DFT-r2SCAN predicts that a Ti substitutional on In (Ti_In) in TiAl3-type Pd3In (on 1 of 8 sublattice sites) has a mean density of states in a window of roughly ±0.4 eV centred on E_F of 0.462 states/eV per atom. DFT-r2SCAN predicts that a neutral N interstitial in ScHf3N2 (P-3m1) (36-atom cell) has a largest atomic shift in the host crystal of 0.124 Å. DFT-r2SCAN gives a neutral native K interstitial (K_i) in KCrS2 (#160) (supercell of 28 atoms) a total magnetization of the cell of 22 μ_B and a largest on-site spin moment of 3.149 μ_B. DFT-r2SCAN predicts that a neutral Ge vacancy (V_Ge) (next to 2 Ge and 8 Mo) in ordered TiMo4Ge1.5Si1.5 (#1) (pure-element reservoirs, 32-atom supercell) has a formation energy of 0.73 eV. DFT-r2SCAN gives Y2SbTe (#166) a mean density of states in a window of roughly ±0.2 eV centred on E_F of 0.400 states/eV per atom and a mean magnitude of the group velocity on the Fermi surface of 6.637 10⁵ m/s. DFT-PBEsol gives a Sn substitutional on Mg (Sn_Mg) in MgIn8 (#139) (on 1 of 4 sublattice sites) a mean density of states in a window of roughly ±0.4 eV centred on E_F of 0.458 states/eV per atom. DFT-PBEsol gives a (10-10) slab of CdZn2Se3 (#157) (6.1-Å-thick slab) an ionization potential of 5.77 eV. DFT-PBEsol gives AgCrTe2 (#166) (remark: without LO-TO splitting) a highest optical phonon frequency at Γ of 252 cm-1. DFT-r2SCAN gives a (100) slab of ordered In0.4Ga0.6P (#119) (4.0-Å-thick slab) a calculated band gap E_g of 1.79 eV. When In0.4Ga0.6P (alloy, F-43m) is measured, the band gap is 1.85 eV (approximate, 30-35 nm film made by In ion implantation into GaP(111) and annealing). TASK predicts that a neutral Mg vacancy (V_Mg) (next to 10 Mg, 1 Si and 1 Zn) in Mg14ZnSi (#187) (supercell of 32 atoms) has a mean density of states in a window of roughly ±0.4 eV centred on E_F of 0.308 states/eV per atom. r2SCAN+SOC gives Nb2CSi (#194) a mean density of states in a window of roughly ±0.4 eV centred on E_F of 0.349 states/eV per atom. r2SCAN+D3(BJ)-ATM predicts that Cd2OSe (Cmc21) has a mean density of states in a window of roughly ±0.2 eV centred on E_F of 0.046 states/eV per atom. DFT-PBEsol predicts that a film, in (100) orientation, of RhPt2Zn (~8 Å slab cut parallel to {110} of the tetragonal parent structure, with Ni occupying the outermost Pt sites) has a work function φ of 4.74 eV. DFT-PBEsol predicts that a (010) slab of SrLaGa2 (#11) (4.3-Å-thick slab) (remark: doubtful) has a mean density of states in a window of roughly ±0.2 eV centred on E_F of 0.943 states/eV per atom. optPBE-vdW predicts that Zr3Te2Se (R32) has a calculated band gap E_g of 0.00 eV. r2SCAN+SOC gives a Si substitutional on Ge (Si_Ge) in V7Ge (#200) (on 1 of 4 sublattice sites) a mean density of states in a window of roughly ±0.4 eV centred on E_F of 0.983 states/eV per atom.